Calculations on Ba3Fe2Ge4O14 (C2) with r2SCAN+U and HSE06 (remark: signs depend on the cell's orientation) yield a piezoelectric stress constant (e<sub>14</sub>) of -0.03 C/m2, a piezoelectric stress constant (e<sub>16</sub>) of -0.22 C/m2, a piezoelectric stress constant (e<sub>21</sub>) of -0.45 C/m2, a piezoelectric stress constant (e<sub>22</sub>) of 1.10 C/m2, a piezoelectric stress constant (e<sub>23</sub>) of -0.15 C/m2 and a piezoelectric stress constant (e<sub>25</sub>) of 0.35 C/m2. With r2SCAN, we obtain for Mg2Ir5ZnB2 (P4/mbm, No. 127) an average on-site harmonic force constant for magnesium of 99 N/m, an average on-site harmonic force constant for iridium of 233 N/m, an average on-site harmonic force constant for zinc of 182 N/m and an average on-site harmonic force constant for boron of 176 N/m. With r2SCAN+U, we obtain for BiCoO(AsO4) (P-1) (at 300 K) a 50% quantile of the κ<sub>L</sub>-weighted phonon frequency distribution for a 100 nm grain size of 49 1/cm and a 90% quantile of the κ<sub>L</sub>-weighted phonon frequency distribution for a 100 nm grain size of 188 1/cm. Calculations on CaBi2SnO8 (Cmmm) (at 600 K) with r2SCAN yield a single-grain lattice thermal conductivity κ<sub>l</sub> (a axis, 100 nm grain) of 4.2 W m-1 K-1, a b-axis κ<sub>ph</sub> within one 100 nm crystallite of 3.0 W m-1 K-1 and a c-axis lattice thermal conductivity of a single 100 nm grain of 4.7 W m-1 K-1. With r2SCAN+rVV10 and HSE06, we obtain for Sr<sub>2</sub>MnAs<sub>2</sub> (Cmc2<sub>1</sub>, no. 36) a total (electronic + ionic) dielectric constant of 13.9. With r2SCAN, we obtain for TaRh2 (Pnma) (at 600 K) a median mean free path (MFP) of heat-conducting phonons of 4.4 nm, a median group velocity of heat-carrying phonons of 1.9 km/s and a median phonon lifetime (heat-carrying modes) of 2.3 ps. Calculations on Mg<sub>2</sub>AlSbO<sub>6</sub> (R3, no. 146) with r2SCAN yield a P<sub>s</sub> of 68.9 μC/cm², an upper bound on the polarization switching barrier of 74.9 meV per atom, an upper bound on the polar well depth of 40.2 meV per atom, an upper limit of the intrinsic coercive field of 62.2 MV/cm and a total-energy difference E(nonpolar reference) − E(polar) of 40.2 meV per atom. With r2SCAN, we obtain for NaCaVO<sub>4</sub> (Cmcm, no. 63) a percent expansion of the a axis for 1% volume expansion of 0.37, a per cent change in b-axis length for a unit-cell volume change of 1 per cent of 0.37 and a percent c-axis strain at 1% volumetric strain of 0.26. Calculations on holes in AgInGeTe<sub>4</sub> (I-4, no. 82) with HSE06 with spin–orbit coupling yield a Seebeck coefficient (1e+18 cm⁻³ doping, 900 K) of 609 μV/K, a Seebeck coefficient (1e+19 cm⁻³ doping, 900 K) of 420 μV/K, a Seebeck coefficient (1e+20 cm⁻³ doping, 900 K) of 235 μV/K and a Seebeck coefficient (1e+21 cm⁻³ doping, 900 K) of 94 μV/K. With r2SCAN, we obtain for CuGe (P6<sub>3</sub>/mmc, no. 194) a phonon energy ħω below which 50% of the resistivity ρ(77 K) arises of 7.9 meV. Calculations on RhAsSe (P2<sub>1</sub>3, no. 198) (at 600 K) with r2SCAN yield a 50% quantile of the κ<sub>L</sub>-weighted phonon frequency distribution for a 100 nm grain size of 107 1/cm and a 90% quantile of the κ<sub>L</sub>-weighted phonon frequency distribution for a 100 nm grain size of 183 1/cm. Calculations on electrons in MgF2 (Pa-3) with r2SCAN with spin–orbit coupling yield a largest ratio of power factor to scattering time at 300 K of 3.0 ×10¹⁰ W/(m K² s), a largest ratio of power factor to scattering time at 600 K of 8.4 ×10¹⁰ W/(m K² s) and a largest ratio of power factor to scattering time at 900 K of 15 ×10¹⁰ W/(m K² s). Calculations on Ruddlesden-Popper Ca<sub>3</sub>Ru<sub>2</sub>O<sub>7</sub> (at 600 K) with r2SCAN yield a frequency ω at which the normalized cumulative κ<sub>L</sub> reaches 50% of 71 1/cm and a frequency ω at which the normalized cumulative κ<sub>L</sub> reaches 90% of 210 1/cm. With r2SCAN with spin–orbit coupling, we obtain for Nb<sub>2</sub>C (Pnma, no. 62) (remark: The undoped crystal's own electrons and holes change the coefficient by 10 μV/K or more up to 10²¹ per cm³ at 300 K, up to 10²¹ at 600 K and up to 10²¹ at 900 K, and the second set's often at heavier doping and lower temperature too. Those values, of which some even have their sign reversed, hang on the overlap, and on giving electrons and holes the same relaxation time. r2SCAN can close a real gap) a σ<sub>c</sub>/τ (undoped, 300 K) of 120 ×10¹⁸ per Ω m s, a σ<sub>c</sub>/τ (undoped, 600 K) of 130 ×10¹⁸ per Ω m s and a σ<sub>c</sub>/τ (undoped, 900 K) of 140 ×10¹⁸ per Ω m s. Calculations on BiScV2O8 (P-3m1) with r2SCAN (remark: has imaginary modes; without LO-TO splitting) yield a highest phonon wavenumber at q = 0 (without LO–TO splitting) of 984 1/cm. With r2SCAN, we obtain for BaNb<sub>4</sub>O<sub>6</sub> (P4/mmm, no. 123) an average on-site harmonic force constant for barium of 87 N/m, an average on-site harmonic force constant for niobium of 304 N/m and an average on-site harmonic force constant for oxygen of 184 N/m. With r2SCAN, we obtain for Ge(PO<sub>4</sub>)F (Pnma, no. 62) a specific heat c<sub>v</sub> at 298 K of 0.608 kJ/(kg K). Calculations on CuAlTeSe (I2<sub>1</sub>2<sub>1</sub>2<sub>1</sub>, no. 24) with r2SCAN yield a largest linear electro-optic coefficient of 1.29 pm/V, a largest EO figure of merit n³r of 28.4 pm/V and a maximum electro-optic figure of merit n³r/ε (ε along the field) of 2.95 pm/V. Calculations on GaGeSe (R-3m, no. 166) with r2SCAN with spin–orbit coupling (remark: The undoped crystal's own electrons and holes change the coefficient by 10 μV/K or more up to 10¹⁸ per cm³ at 900 K, and the second set's often at heavier doping and lower temperature too. Those values hang on the gap, and on giving electrons and holes the same relaxation time. r2SCAN usually makes a gap too narrow. HSE06 gives these bands a gap of 0.98 eV) yield an a-axis electrical conductivity per relaxation time σ/τ of the undoped material at 600 K of 0.0052 ×10¹⁸ per Ω m s, an a-axis electrical conductivity per relaxation time σ/τ of the undoped material at 900 K of 0.081 ×10¹⁸ per Ω m s, a σ<sub>c</sub>/τ (undoped, 600 K) of 0.0078 ×10¹⁸ per Ω m s and a σ<sub>c</sub>/τ (undoped, 900 K) of 0.10 ×10¹⁸ per Ω m s. With r2SCAN, we obtain for La3MnAlS7 (P63, No. 173) a u<sub>rms</sub> of La along c at 298 K of 0.102 angstrom, a La RMS displacement ⊥ c at 298 K of 0.088 angstrom, a u<sub>rms</sub> of Mn along c at 298 K of 0.098 angstrom, a Mn RMS displacement ⊥ c at 298 K of 0.103 angstrom, a u<sub>rms</sub> of Al along c at 298 K of 0.081 angstrom and an Al RMS displacement ⊥ c at 298 K of 0.095 angstrom. Calculations on YMgIn (P-62m) with r2SCAN yield a Drude plasma frequency in the a direction of 1.3 eV and a Drude plasma energy ħω_p in the c direction of 2.3 eV. With r2SCAN, we obtain for thiospinel MnSc<sub>2</sub>S<sub>4</sub> (at 600 K) a lattice thermal conductivity of 4.3 W m-1 K-1, a lattice contribution to thermal conductivity in the isotopically pure limit of 4.3 W m-1 K-1, a κ<sub>lat</sub> (grain size 100 nm) of 2.7 W m-1 K-1, a phononic thermal diffusivity of 2.3 mm²/s, a C<sub>V</sub> per unit volume of 1.89 MJ/(m³ K) and an anharmonic linewidth/frequency (heat-capacity-weighted, %) of 3.0. With HSE06 with spin–orbit coupling, we obtain for negative charge carriers (e⁻) in HgBeS<sub>2</sub> (I-42d, no. 122) a Seebeck coefficient (1e+18 cm⁻³ doping, 900 K) of -468 μV/K, a Seebeck coefficient (1e+19 cm⁻³ doping, 900 K) of -274 μV/K and a Seebeck coefficient (1e+20 cm⁻³ doping, 900 K) of -113 μV/K. Calculations on fluorite-type RaF<sub>2</sub> with r2SCAN yield a radium phonon band centre of 81 1/cm and a fluorine phonon band centre of 206 1/cm. With r2SCAN, we obtain for PbErCuSe<sub>3</sub> (Pnma, no. 62) a vib. free energy (50 K) of 19 meV per atom, a vib. free energy (100 K) of 11 meV per atom, a vib. free energy (200 K) of -18 meV per atom, a vib. free energy (298 K) of -59 meV per atom, a vib. free energy (600 K) of -228 meV per atom and a vib. free energy (1000 K) of -513 meV per atom. Calculations on BiSiF<sub>7</sub> (P2<sub>1</sub>, no. 4) with r2SCAN (remark: signs depend on the cell's orientation) yield a second-harmonic generation coefficient d22 of -0.32 pm/V, a second-harmonic generation coefficient d16 of 0.23 pm/V, a second-harmonic generation coefficient d14 of 0.07 pm/V and a second-harmonic generation coefficient d23 of 0.06 pm/V. Calculations on holes in wolframite-type InVO<sub>4</sub> with HSE06 with spin–orbit coupling yield a largest ratio of power factor to scattering time at 300 K of 14 ×10¹⁰ W/(m K² s), a largest ratio of power factor to scattering time at 600 K of 30 ×10¹⁰ W/(m K² s) and a largest ratio of power factor to scattering time at 900 K of 39 ×10¹⁰ W/(m K² s). Calculations on negative charge carriers (e⁻) in GaAlSb<sub>2</sub> (R3m, no. 160) with HSE06 with spin–orbit coupling yield a Seebeck coefficient (1e+18 cm⁻³ doping, 300 K) of -184 μV/K, a Seebeck coefficient (1e+19 cm⁻³ doping, 300 K) of -82 μV/K and a Seebeck coefficient (1e+20 cm⁻³ doping, 300 K) of -69 μV/K. Calculations on BaAg<sub>2</sub>SnSeS<sub>3</sub> (P1, no. 1) with r2SCAN and r2SCAN+rVV10 (remark: signs depend on the cell's orientation) yield a linear electro-optic coefficient r<sub>12</sub> of 0.43 pm/V, a linear electro-optic coefficient r<sub>41</sub> of 0.42 pm/V, a linear electro-optic coefficient r<sub>52</sub> of -0.26 pm/V, a linear electro-optic coefficient r<sub>63</sub> of 0.20 pm/V, a linear electro-optic coefficient r<sub>33</sub> of 0.19 pm/V and a linear electro-optic coefficient r<sub>61</sub> of 0.03 pm/V. With r2SCAN+rVV10, we obtain for BiThTe (P4/nmm) an E<sub>form</sub> of -1.09 eV atom⁻¹. Calculations on negative charge carriers (e⁻) in TlBiTe<sub>2</sub> (R-3m, no. 166) with HSE06 with spin–orbit coupling yield a largest ratio of power factor to scattering time at 300 K of 8.6 ×10¹⁰ W/(m K² s), a largest ratio of power factor to scattering time at 600 K of 28 ×10¹⁰ W/(m K² s) and a largest ratio of power factor to scattering time at 900 K of 55 ×10¹⁰ W/(m K² s). Calculations on BaZn<sub>2</sub>O<sub>3</sub> (Immm, no. 71) with HSE06 yield an optical permittivity ε<sub>opt</sub> of 4.08, a refractive index (RI) of 2.02, a birefringence Δn of 0.004, a reflectance in the transparent region below the gap of 0.114 and an electronic part of the polarisability (α<sub>el</sub>) of 9.63 Å³ per formula unit.